First-principles data

[PBEsol] bulk diffusion of Co in Ir (remark: the same calculation in r2SCAN missed its lab check): substitutional Co energy relative to the most stable Co site there = 0.00 eV, energy difference between the substitutional Co–vacancy pair on Ir sites and the most stable state of Co there = 1.91 eV
[PBEsol] Co diffusion along the Σ19 (331)[1-10] symmetric tilt grain boundary in fcc Cu (remark: the same calculation in r2SCAN missed its lab check): substitutional Co energy relative to the most stable Co site there = 0.00 eV, energy difference between the substitutional Co–vacancy pair on Cu sites and the most stable state of Co there = 0.90 eV, relative stability of the Co interstitial/interstitialcy (energy above the lowest-energy Co state there) = 0.83 eV